Simulation summary

| compound | space group | case | method | result |
|---|---|---|---|---|
| alpha-NaAsF6 | - | - | DFT (r2SCAN) | V/N 13.6 Å3/atom |
| KCd2BS4 | #121 | - | r²SCAN+rVV10 | formation enthalpy -0.85 eV per atom |
| BaMnON | #129 | compare: mixture | RPBE | RPBE equilibrium volume 15.62 Å3/atom; RPBE formation energy -1.233 eV per atom; maximum local magnetic moment (RPBE) 3.07 μB |
| Fe2SiO6 | #149 | - | r²SCAN+U | formation enthalpy -1.82 eV per atom |
| Sr2Ca2Ni3C5 | C2/m | - | DFT (r2SCAN) | V/N 16.7 Å3/atom |
| LiH5TeO6 | #1 | - | r²SCAN+rVV10 | V/N 8.2 Å3/atom |
| Lu3O4F | #15 | - | DFT (r2SCAN) | volumetric mass density 9.13 g cm⁻³; formation energy with respect to competing phases 189 meV atom⁻¹; cohesive energy Ec 6.93 eV per atom |
| Ba3WO6 | #225 | - | hybrid DFT (HSE06) | theoretical bandgap 4.11 eV |
| Li3YBr6 | #12 | - | r²SCAN+rVV10 | V/N 25.5 Å3/atom |
| Mn2(CO3)(SeO3) | Pmn21 | - | r²SCAN+U | net spin moment 0.00 μB per atom |
| O'3-NaMnO2 | - | - | PBE0 | theoretical bandgap 4.58 eV |
| NaCN | Imm2 | - | DFT (r2SCAN) | net spin moment 0.00 μB per atom |
| PbBiO2I | Cmcm | - | r²SCAN+rVV10 | shear modulus G 27 GPa; E-modulus 68 GPa |
| Si2I3Br2 | P-1 | - | hybrid DFT (HSE06) | theoretical minimum vertical gap between the valence and conduction bands 3.25 eV |
| Ru2P2O7 | #162 | - | DFT (r2SCAN) | volumetric mass density 4.55 g cm⁻³; formation energy with respect to competing phases 286 meV atom⁻¹; cohesive energy Ec 5.04 eV per atom |
| Ba2FeNbO6 | #65 | - | r²SCAN+U | formation enthalpy -2.92 eV per atom |
| CuFe2F8 | #12 | - | r²SCAN+U | formation enthalpy -2.35 eV per atom |
| SrZrSe3 | Pnma | - | hybrid DFT (HSE06) | theoretical bandgap 0.74 eV |
| Pb2GaTaO6 | #146 | - | DFT (PBE) | formation enthalpy -1.89 eV per atom |
| RbCuCl3 | #140 | - | DFT (r2SCAN) | volumetric mass density 3.46 g cm⁻³; cohesive energy Ec 3.09 eV per atom |
| V2CO5 | #15 | - | the learned potential PET-OMATPES, at its own relaxed structure and not DFT's | V0 (MLIP-relaxed structure) 9.79 Å3/atom; MLIP formation energy (MLIP-relaxed structures) -2.149 eV per atom; ML-potential decomposition energy (negative if stable, all structures relaxed with the same potential) 29 meV atom⁻¹ |
| KBiThS4 | #36 | - | r²SCAN+rVV10 | volumetric mass density 5.22 g cm⁻³; formation energy with respect to competing phases 80 meV atom⁻¹; cohesive energy Ec 4.62 eV per atom |
| MnFeO3 | #5 | - | r²SCAN+U | V/N 10.2 Å3/atom |
| NiFe2TiO6 | R3 | - | DFT (PBE) | V/N 10.2 Å3/atom |
| LiGdPb6 | #225 | - | DFT (r2SCAN) | formation enthalpy -0.26 eV per atom |
| MnFeF4 | I41md | - | r²SCAN+U+rVV10 | largest atom-resolved magnetic moment 4.21 μB; magnetic polarization J 0.00 T; ferromagnetic stabilization energy relative to the lowest competing magnetic order -22 meV per magnetic atom |
| BaCuSb | #194 | - | DFT (PBE) | V/N 29.6 Å3/atom |
| La2TeI2 | R-3m | - | r²SCAN+D4 | formation enthalpy -1.75 eV per atom |
| BaMg2Cd2Te5 | #115 | - | DFT (PBEsol) | formation enthalpy -0.80 eV per atom |
| VCr4Al2C3 | R-3m | - | DFT (r2SCAN) | volumetric mass density 5.32 g cm⁻³; cohesive energy Ec 5.05 eV per atom; electronic density of states at the Fermi level N(EF) 0.64 per eV per atom |
| LuFe2HfO6 | #4 | - | r²SCAN+U | V/N 11.3 Å3/atom |
| hexagonal elpasolite Cs2NaAlF6 | R-3m | - | PBEsol, fully quasi-harmonic | average linear CTE at room temperature from full quasi-harmonic PBEsol calculations 42.7 ×10⁻⁶ K⁻¹ |